[r2SCAN] BaNi10P6 (space group #64): barium 5d density of states at the Fermi energy per eV per barium atom = 0.31, nickel 3d density of states at the Fermi energy per eV per nickel atom = 0.51, phosphorus 3p density of states at the Fermi energy per eV per phosphorus atom = 0.42
[r2SCAN] Ba3InIr2O9 (space group #194): absolute value of the spin moment μS at the Ir site (SOC included) = 0.12 μ_B
[r2SCAN] La2Ag3In5 (space group Cmc21): mean net atomic charge of La from Bader analysis = 1.42 e, mean net atomic charge of Ag from Bader analysis = -0.73 e, mean net atomic charge of In from Bader analysis = -0.13 e
[r²SCAN+rVV10] Ga4SnSe7 (space group #7): elastic stiffness constant C46 = 0.2 GPa